Formula  System  Method  Remark  net Bader charge of the hafnium atom in the ground state [e]  Bader charge of Hf with the core hole (hole charge included) [e]
OH-terminated m-HfO2(-111) (terminal OH: 2.3 nm⁻², bridging OH: 2.3 nm⁻²)  surface Hf atom (bonded to 6 O; 1.5 Å below the adsorbate-free surface's top heavy atom) beside the adsorbed product of the step O-H* + (O)2Hf(C5H5)(NMe2)* → (O)3Hf(C5H5)* + HNMe2 (earlier: HfCp(NMe2)3 binds at O-H and loses NMe2 as HNMe2, then the grafted group loses NMe2 as HNMe2 to another O-H), coverage 0.76 per nm²  r2SCAN on r2SCAN+rVV10 geometries  the product may have lower forms  2.67  2.81